First-principles data

According to SevenNet-l3i5 (machine-learned potential), tetragonal CaWO₄ (calcium tungstate) in I4₁/a (ε = +3% along [001], all other strain components zero) has a softest optical mode frequency at q = 0 (negative if unstable) of 67.66 1/cm.

According to PET-OMat-S (machine-learned potential), CaLa2Se3 in P-3m1 has a softest optical mode frequency at q = 0 (negative if unstable) of 80.99 1/cm.

According to SevenNet-0 (machine-learned potential), rhombohedral Ca₂ScIO₆ in R3 has a softest optical mode frequency at q = 0 (negative if unstable) of 137.6 1/cm.

According to DFT (r2SCAN), rhombohedral Ga₃AlPSb₃ in R3m has a softest optical mode frequency at q = 0 (negative if unstable) of 41.91 1/cm.